{"formula": "NbGeO4", "sg": "I-4", "case": "with the lattice vectors of VGeO4", "xc": "DFT (LDA)", "density of states within about 0.2 eV of the Fermi energy [states/eV per atom]": 0.414}
{"formula": "SrIr2B2", "sg": "Fddd", "case": "+4.5% biaxial strain in the (001) plane, other dimensions held", "xc": "DFT (r2SCAN)", "density of states within about 0.2 eV of the Fermi energy [states/eV per atom]": 0.192, "avg. in-plane stress (+ = tension) [GPa]": 14.53}
{"formula": "Ti3Co2NiSi3", "sg": "Cm", "case": "under biaxial strain of +1.5% in the (001) plane, other dimensions fixed", "xc": "optPBE-vdW", "density of states within about 0.2 eV of the Fermi energy [states/eV per atom]": 0.660}
{"formula": "CsCoS2", "sg": "Immm", "case": "under biaxial strain of -2.25% in the (100) plane, other dimensions fixed", "xc": "DFT (PBEsol)", "density of states within about 0.2 eV of the Fermi energy [states/eV per atom]": 0.682, "near-EF spin polarization [%]": -28.27, "maximum site-projected spin moment [μ_B]": 0.453, "strain-induced change in total energy [meV atom⁻¹]": 4.593, "avg. in-plane stress (+ = tension) [GPa]": -1.231}
{"formula": "MnP-type rhodium monogermanide", "xc": "r2SCAN+rVV10", "density of states within about 0.2 eV of the Fermi energy [states/eV per atom]": 0.456}
{"formula": "A15 Nb3Ir", "case": "(111) plane strained biaxially by +1.2%", "xc": "vdW-DF2", "density of states within about 0.2 eV of the Fermi energy [states/eV per atom]": 0.742}
{"formula": "AgPdSn", "sg": "F-43m", "xc": "DFT (r2SCAN)", "density of states within about 0.2 eV of the Fermi energy [states/eV per atom]": 0.417, "Fermi velocity averaged over the Fermi surface [10⁵ m/s]": 10.63, "Voigt–Reuss–Hill shear modulus [GPa]": 7.47, "Hill Young's modulus EH [GPa]": 21.87, "elastic stiffness c11 [GPa]": 110.8, "elastic stiffness c12 [GPa]": 94.39}
{"formula": "W2CoAg", "sg": "Pmm2", "case": "external pressure of 4 GPa", "xc": "DFT (LDA)", "density of states within about 0.2 eV of the Fermi energy [states/eV per atom]": 0.822, "Fermi velocity averaged over the Fermi surface [10⁵ m/s]": 3.285}
{"formula": "TiWCu2Rh2", "sg": "Imm2", "xc": "TM", "density of states within about 0.2 eV of the Fermi energy [states/eV per atom]": 0.993}
{"formula": "A15 V3Pt", "sg": "Pm-3n", "xc": "TM", "density of states within about 0.2 eV of the Fermi energy [states/eV per atom]": 1.424}
{"formula": "WC-type niobium mononitride", "sg": "P-6m2", "xc": "LAK", "density of states within about 0.2 eV of the Fermi energy [states/eV per atom]": 0.061}
{"formula": "Ca2Co3Zn", "sg": "R-3m", "xc": "DFT (LDA)", "density of states within about 0.2 eV of the Fermi energy [states/eV per atom]": 0.935, "near-EF spin polarization [%]": -56.39, "maximum site-projected spin moment [μ_B]": 1.094}